Compound; Symmetry; Case; Functional; Remark; Result
MgSn3Zn2O6; No. 156; -; SevenNet-0 (machine-learned potential); without LO-TO splitting; highest Γ-point phonon frequency 541 1/cm
K2AuMnF6; No. 225; in the unit cell of K2AgMnF6; LAK; -; "N(E) within ~0.2 eV of EF 0.131 states/eV per atom; spin polarisation near the Fermi level 100 %; largest local magnetic moment (spin contribution) 3.962 Bohr magnetons"
LaLuTaNbO8; P2; -; LAK; -; harmonic average of the effective mass of holes over crystal directions 2.007 m_0
Cu2InAlSe4; P-3m1; -; MACE-MPA-0 (machine-learned potential); -; bulk modulus B 54 GPa